Computed values

Q: What does DFT-PBE give for CuLaOSe (P4/nmm) (+1% biaxial strain in the (001) plane)?
A: The strain energy is 1.512 meV per atom and the ⟨σ∥⟩ (tension positive) is 1.352 GPa.

Task: estimate the SevenNet-l3i5 (machine-learned potential) result for Cr₂CN (P-6m2) (-3% uniaxial strain along [0001]).
Answer: strain energy 12.57 meV per atom and longitudinal stress in uniaxial tension (+) or compression (−) -13.96 GPa

Q: What does PET-OMAD-S (machine-learned potential) give for fcc ScH₂ (+2% biaxial strain in the (001) plane)?
A: The strain energy is 3.506 meV per atom and the ⟨σ∥⟩ (tension positive) is 3.115 GPa.

Task: estimate the PBE+D3(BJ) result for ordered Sn₀.₃₇₅Ge₀.₃₇₅Si₀.₂₅ (Pmm2) (+2% uniaxial strain along [010], other dimensions held).
Answer: strain energy 3.559 meV per atom and longitudinal stress in uniaxial tension (+) or compression (−) 2.072 GPa

Task: estimate the DFT-r2SCAN result for ZrV4N5 (Immm) (+2.4% uniaxial strain along [100], other dimensions held) (remark: doubtful).
Answer: strain energy 7.657 meV per atom

Q: What does DFT-PBEsol give for CuLi₃B₄C₄ (P2/m) (-1.5% uniaxial strain along [001])?
A: The strain energy is 0.553 meV per atom and the longitudinal stress in uniaxial tension (+) or compression (−) is -1.000 GPa.

Task: estimate the DFT-r2SCAN result for In₃SbP₂ (I-4m2) (-1% biaxial strain in the (110) plane).
Answer: strain energy 1.495 meV per atom and ⟨σ∥⟩ (tension positive) -0.843 GPa

Q: What does PET-OMat-S (machine-learned potential) give for GaInPSb (Cm) (-2.4% uniaxial strain along [001], other dimensions held)?
A: The strain energy is 3.950 meV per atom and the longitudinal stress in uniaxial tension (+) or compression (−) is -1.883 GPa.